DFT results

When the band of the antisymmetric C-H stretch of CH3 bonded to C (2 modes per cell) at the reacting site after the step O-H* + O-Si(nPr)Cl2* → (O)2Si(nPr)Cl* + HCl (earlier: Si(nPr)Cl3 binds at O-H and loses Cl as HCl) on SiO2 (amorphous, surface OH: 4.1 nm⁻²) (A_cell = 1.5 nm²) is calculated with r²SCAN+rVV10 (remark: one small patch, and a learned potential made the glass; the product may have lower forms), the average length of the bonds undergoing the stretching vibration is 1.093 Å and the axial component of the bond's Cartesian interatomic force constant is 29.8 eV/Å².